| Compound | Space group | System | Theory | Result |
|---|---|---|---|---|
| brucite H2MgO2 | P-3m1 | - | PBE+D3(BJ) | highest zone-centre vibration of the computed cell 3749 cm⁻¹ |
| Al6P4SbAs | Cm | (010) surface, 11.9 Å film | PBEsol | mean distance to the nearest neighbour 2.381 Å; distance between the film's outermost nuclei 10.41 Å; shortest distance between two atoms 2.330 Å |